According to r2SCAN+U, monoclinic Tl2HgUBr8 (space group #10) has a mean atomic volume of 39.1 Å³/atom. At the r2SCAN level, orthorhombic LaY3Pd2 (space group #26) shows a mean atomic volume of 26.5 Å³/atom. At the r2SCAN+U level, YMnCrO6 (space group P-31c) shows a mean atomic volume of 11.2 Å³/atom. At the r2SCAN level, monoclinic RuSbO4 (space group #13) shows a mean atomic volume of 11.2 Å³/atom. At the r2SCAN level, monoclinic Y2Rh2Zn (space group #15) shows a mean atomic volume of 19.9 Å³/atom. According to r2SCAN, hexagonal Sr2In (space group #189) has a mean atomic volume of 40.7 Å³/atom. At the r2SCAN level, tetragonal Eu2Pt4AlSi3 (space group #115) shows a mean atomic volume of 18.0 Å³/atom. At the r2SCAN level, tetragonal Sr2CuCrO3S (space group #129) shows a mean atomic volume of 14.6 Å³/atom.